DFT results

crystal & system & theory & remark & shortest bond from adsorbate C to surface Mo [Å] & shortest bond from adsorbate S to surface Mo [Å] & largest change in C-C bond length on adsorption [Å] & largest change in S-H bond length on adsorption [Å] & largest change in C-H bond length on adsorption [Å] \\
\hline
PhSH adsorbed on bare Mo(110) & coverage 0.89 × 10¹⁴ cm⁻², molecular state & r2SCAN+rVV10 & at best metastable, as a reacted form is lower in r2SCAN+rVV10 & 2.19 & 2.43 & 0.077 & 0.043 & 0.021 \\